Simulation summary

cubic TiPtSi (F-43m, cubic) (+1% biaxial strain in the (110) plane) was studied in DD-RSH-CAM, where its calculated direct band gap equals 2.386 eV.